r²SCAN predicts that the (211) surface of Mg5In2Ga [I4/mcm] has a WF of 3.7 eV.
r²SCAN predicts that a monoclinic FeCoSi₂(201̄) slab [P2₁, #4] has a WF of 4.9 eV.
GGA-PBEsol gives a hexagonal SrNi₂Ge(101̄3) slab [P6₃/mmc, #194] (spin-paired calculation) a WF of 3.5 eV.
r²SCAN gives a rhombohedral Ti₃N(011̄2) slab [R3̄c, #167] a WF of 3.9 eV.
r²SCAN gives a rhombohedral HfTaC₂(101̄4) slab [R3̄m, #166] a WF of 3.5 eV.
r²SCAN gives an orthorhombic TiAl₉(131) slab [Cmmm, #65] a WF of 4.2 eV.
r²SCAN gives a monoclinic FeCr₂Te₄(401̄) slab [C2/m, #12] a WF of 4.5 eV.
r²SCAN predicts that a trigonal Li₃Ag₂Zn₄(0001) slab [P3̄m1, #164] has a WF of 2.8 eV.
GGA-PBEsol gives a tetragonal Ta₃Os(110) slab [P4/mmm, #123] a WF of 4.6 eV.
r²SCAN gives the (01-13) surface of Li5Al4 [P-3m1] a WF of 4.0 eV.
GGA-PBEsol predicts that a tetragonal Ta₂Nb₂Re₃(001) slab [I4/mmm, #139] has a WF of 4.3 eV.
r²SCAN gives a tetragonal Ba₂Pd(102) slab [I4₁/amd, #141] a WF of 2.4 eV.
r2SCAN+rVV10 gives a rhombohedral Y₂AsTe(101̄4) slab [R3̄m, #166] a WF of 3.1 eV.
r2SCAN+rVV10 predicts that a tetragonal In₅Pb₂Te₂(001) slab [P4/nmm, #129] has a WF of 3.9 eV.
r2SCAN+rVV10 predicts that a trigonal AuBi₂(011̄1) slab [P3̄m1, #164] has a WF of 4.2 eV.
r²SCAN predicts that a rhombohedral Y₆Sc₇Te₁₄(21̄1̄3) slab [R3̄, #148] has a WF of 3.3 eV.
r²SCAN gives an orthorhombic RhIr₃O₈(010) slab [Cmmm, #65] a WF of 6.2 eV.
r²SCAN predicts that the (113) surface of TaMo3 [P4/mmm] has a WF of 3.9 eV.
r2SCAN+rVV10 predicts that a tetragonal CaHf₃S₆(001) slab [I4₁/amd, #141] has a WF of 4.1 eV.
r²SCAN gives a hexagonal Sr₃PbO(202̄1) slab [P6₃/mmc, #194] a WF of 2.8 eV.
r²SCAN gives a rhombohedral Ca₂Hg₉Zn₈(202̄5) slab [R3̄m, #166] a WF of 3.9 eV.
r²SCAN predicts that a trigonal FeCo₂Si₆(0001) slab [P3̄m1, #164] has a WF of 5.2 eV.
r²SCAN predicts that the (01-14) surface of K3La2O4 [P-3m1] has a WF of 1.9 eV.
r²SCAN gives the (110) surface of beta1-Cu3Al [Fm-3m] a WF of 4.8 eV.
r²SCAN gives the (221) surface of Pd3Pt2In3 [Cmmm] a WF of 4.7 eV.
r²SCAN gives the (001) surface of Pd5GaAs [P4/mmm] a WF of 5.2 eV.
r²SCAN predicts that a hexagonal YMnCo₄(112̄0) slab [P6₃mc, #186] has a WF of 3.5 eV.
r²SCAN gives the (154) surface of YZr4N6 [Cmcm] a WF of 2.7 eV.
r²SCAN gives a tetragonal Sc₄Tc₂AlSi(111) slab [P4/mmm, #123] a WF of 3.6 eV.
r²SCAN gives the (010) surface of CrPd [Cmcm] a WF of 4.4 eV.
GGA-PBEsol gives a monoclinic Li₂Cu₅S₅(102̄) slab [C2, #5] a WF of 5.1 eV.
r²SCAN predicts that a tetragonal La₂GeS(101) slab [I4₁/amd, #141] has a WF of 2.8 eV.